Calculated properties

[r²SCAN] Sr2AuGa4Ge3 (P-4m2), Cd substituting for Au, 1 in 4: density of states within about 0.4 eV of the Fermi energy = 0.288 states/eV per atom
[BEEF-vdW] CaGeO3 wollastonite (P-1), Te substituting for Ge (site 2 of 3), 1 in 6: calculated largest gap near E_F = 3.250 eV, calculated ε(lowest unoccupied) − ε(highest occupied) = 3.250 eV